Computed values

At the r2SCAN meta-GGA level, LaZrF7 (space group P21) shows an elastic modulus c46 of 1.9 GPa.
At the r2SCAN meta-GGA level, orthorhombic Ta4CoC2 (space group Cmcm, No. 63) shows an elastic modulus c11 of 435 GPa, an elastic modulus c12 of 225 GPa, an elastic modulus c13 of 157 GPa, an elastic modulus c22 of 395 GPa, an elastic modulus c23 of 175 GPa and an elastic modulus c33 of 472 GPa.